[HSE06] CuAl0.107B0.893Se2 (I-42d), random substitutional alloy: band gap from the valence band maximum to the conduction band edge near k = (0.23, 0, 1) = 2.64 eV
[r²SCAN] monoclinic Al2Si2O7(001) surface (C2/c), outermost layer Al, subsurface 2 O: γ_surf = 1.61 J m⁻²
[RPA+ on HSE06's orbitals] carbon, interstitial fluorine diffusion, diamond-cubic, 1+ charge state (remark: The program warned of excitonic_instability at the lowest form or on the highest hop, so an electronic state may not be the lowest; At the highest saddle the closed shell isn't the lowest electronic state; If the spin changes on the way, to 2 unpaired electrons, the barrier in HSE06 could be as low as 4.49 eV; The program warned of excitonic_instability; not checked against measurements): energy barrier for migration in three dimensions = 4.52 eV
[HSE06] trigonal SrGeTeO6 (P312), substitutional antimony on the tellurium site (SbTe) (remark: further charges may be stable): E(0/+) - E_VBM = 0.48 eV, E_CBM - E(0/+) = 4.65 eV, E(-/0) - E_VBM = 1.23 eV, E_CBM - E(-/0) = 3.90 eV
[HSE06] monoclinic Zn2Si2AsP3(11-1) surface (C2), outermost layer ZnSiAsP, subsurface SiP, from the bulk band edges: electron affinity = 3.88 eV
[r2SCAN+rVV10] In2SnSe4 (C2/m), (20-1) surface, ending in Se over In, Se and Sn: tensile surface stress τ averaged over in-plane directions = 0.9 N/m
[HSE06] tetragonal Ba4Sn3O10(001) surface (I4/mmm), outermost layer O, subsurface Ba, from the bulk band edges: electron affinity = 1.67 eV
[r²SCAN] Ni4PdCu3 (P2/c): total magnetic moment per atom = 0.34 μB/atom
[r2SCAN with HSE06 band edges] tetragonal MgBeSi2P4 (I-4), silicon-on-beryllium antisite (SiBe) (remark: further charges may be stable): emission FWHM at 300 K for hole capture in charge state +1 = 0.32 eV
[HSE06] Bi2O2(SO4) (C2/c), (20-1) surface, ending in O over 2 O, from the bulk band edges: ionisation energy = 7.21 eV
[HSE06] orthorhombic KLiZnP2O7(110) surface (Pmc2_1), outermost layer a half layer of K, subsurface 2 O, from the bulk band edges: electron affinity = 1.24 eV
[r²SCAN] cubic Ti6Ga2O(110) surface (Fm-3m), outermost layer 2 Ti, subsurface Ti2Ga2O: γ_surf = 2.19 J m⁻²
[r²SCAN] BaLaMgRuO6 (I-4), (100) surface, ending in 2 O over BaLaMgRuO2: sphere-integrated magnetic moment of the topmost ruthenium atoms = 1.35 μB
[HSE06] CaSc2O4 (Fd-3m), N on O's site: E(2+/3+) - E_VBM = 0.20 eV, E_CBM - E(2+/3+) = 5.37 eV, E(0/2+) - E_VBM = 1.48 eV, E_CBM - E(0/2+) = 4.09 eV, E(-/0) - E_VBM = 2.24 eV, E_CBM - E(-/0) = 3.33 eV
[r²SCAN] aluminum nitride, substitutional silicon on the aluminum site neighboring a nitrogen self-interstitial (Si(Al)–N(i)) (remark: the host may rearrange around Si_Al–N_i(-2)): pair binding energy (positive = bound) for Si(Al)^+ + N(i)^3- ⇌ (Si(Al)–N(i))^2- = 2.02 eV
[r²SCAN] hexagonal Ti5Si3B(10-11) surface (P6_3/mcm), outermost layer TiSi, subsurface TiSi and TiSi: work function = 3.65 eV